Computed values

Sc2BiTe [Pbcm] by r²SCAN+rVV10 => C44 61.3 GPa, C55 60.7 GPa, C66 31.3 GPa
RuBi2CaO8 [P2/m, No. 10] by DFT-r2SCAN => C11 163 GPa, C12 97.0 GPa, C13 112 GPa, C22 286 GPa, C23 99.8 GPa, C33 168 GPa
Ba8Sb5Te [I-4, No. 82] by r²SCAN+rVV10 => C16 -0.4 GPa
ZnAuCu [I4mm, No. 107] by DFT-r2SCAN (remark: elastically unstable) => C11 137 GPa, C12 141 GPa, C13 139 GPa, C33 184 GPa, C44 66.5 GPa, C66 74.5 GPa
Pd3Fe [Pmmn, No. 59] by DFT-r2SCAN => C44 38.9 GPa, C55 31.7 GPa, C66 49.1 GPa
iridium trifluoride (IrF3) [R-3c, No. 167] by DFT-r2SCAN => C11 101 GPa, C12 36.9 GPa, C13 59.3 GPa, C33 97.3 GPa, C44 53.8 GPa, C14 -26.0 GPa
Zn11CuY [C2/m, No. 12] by DFT-r2SCAN => C44 84.7 GPa, C55 60.2 GPa, C66 55.5 GPa, C15 1.7 GPa, C25 0.0 GPa, C35 -2.1 GPa
HfTeSe [P3m1, No. 156] by r²SCAN+rVV10 => C11 101 GPa, C12 20.5 GPa, C13 8.8 GPa, C33 36.5 GPa, C44 11.5 GPa, C14 -3.4 GPa
GaPtTm [Pnma, No. 62] by DFT-r2SCAN => C44 61.4 GPa, C55 17.1 GPa, C66 30.4 GPa
PtRhMg4 [C2/m, No. 12] by DFT-r2SCAN => C46 2.6 GPa
ordered Mg0.5Cd0.5Te [I-42d, No. 122] by r²SCAN+rVV10 => C11 50.6 GPa, C12 35.1 GPa, C13 35.2 GPa, C33 51.3 GPa, C44 18.9 GPa, C66 18.8 GPa
MnCrP [P-62m, No. 189] by DFT-r2SCAN => C11 163 GPa, C12 36.1 GPa, C13 40.3 GPa, C33 152 GPa, C44 56.4 GPa
IrRh2S6 [C2/m, No. 12] by DFT-r2SCAN => C11 286 GPa, C12 89.4 GPa, C13 81.0 GPa, C22 254 GPa, C23 76.1 GPa, C33 139 GPa
CuNi3 [C2/m, No. 12] by DFT-r2SCAN => C46 31.5 GPa
rhombohedral aluminum carbide [R-3m, No. 166] by DFT-r2SCAN => C11 348 GPa, C12 119 GPa, C13 54.9 GPa, C33 389 GPa, C44 116 GPa, C14 -14.8 GPa
AgPtMg6 [R-3m, No. 166] by DFT-r2SCAN => C11 130 GPa, C12 43.4 GPa, C13 25.9 GPa, C33 146 GPa, C44 25.3 GPa, C14 -24.5 GPa
Fe2CaGe2 [C2/m, No. 12] by DFT-r2SCAN => C11 165 GPa, C12 50.9 GPa, C13 46.6 GPa, C22 140 GPa, C23 50.1 GPa, C33 137 GPa
Pt2PdSb [P4/mmm] by DFT-r2SCAN => C11 214 GPa, C12 202 GPa, C13 166 GPa, C33 232 GPa, C44 10.0 GPa, C66 61.3 GPa
SrCaMn(PO4)2 [P-1] by r²SCAN+U => C45 -2.1 GPa, C46 -0.4 GPa, C56 2.2 GPa
IrBi2AgO8 [Cmmm, No. 65] by DFT-r2SCAN => C55 52.3 GPa, C66 24.6 GPa
AuNi4Sc5 [P4/mmm, No. 123] by DFT-r2SCAN => C11 173 GPa, C12 83.4 GPa, C13 93.5 GPa, C33 163 GPa, C44 46.7 GPa, C66 47.2 GPa
Ni4RhZn5 [P4/mmm] by DFT-r2SCAN => C11 193 GPa, C12 184 GPa, C13 145 GPa, C33 244 GPa, C44 114 GPa, C66 125 GPa
TaZr2Ca3N6 [C2/m, No. 12] by DFT-r2SCAN => C46 8.1 GPa
C14H20N6NiS4 [P-1, No. 2] by r²SCAN+rVV10 => C44 10.3 GPa, C55 1.1 GPa, C66 2.7 GPa, C14 -0.9 GPa, C15 -0.6 GPa, C16 0.8 GPa